Pt<sub>2</sub>PdNi<sub>6</sub> (P4<sub>2</sub>/mnm, no. 136), (100) facet, film thickness 7.7 Å | optPBE-vdW | average DOS within approximately ±0.2 eV of the Fermi level 1.580 states/eV per atom | spin polarization ratio near the Fermi energy -67.87 % | maximum site-projected spin moment 0.819 μB
MnAl (Pm-3m, no. 221), Be at the Al position (Be<sub>Al</sub>), substitution level 1/16 | HSE | energy of substitution 0.42 eV
Ga7N3Sb2As2 (P1) | HSE | mean separation ⟨d⟩ between antimony and its 4 closest neighbors 2.585 Å
Nb<sub>5</sub>B<sub>2</sub>As (Fmmm, no. 69), neutral interstitial H atom (H<sub>i</sub>), periodic cell with 32 atoms | mTASK | average DOS within approximately ±0.4 eV of the Fermi level 0.272 states/eV per atom